Within DFT-HSE06, orthorhombic Bi2SnIn2Ca [Pmc21] is found to have a calculated SOC-corrected band gap of 0.00 eV.

Within DFT-r2SCAN, cubic RhUSb [F-43m] is found to have a calculated SOC-corrected band gap of 0.00 eV.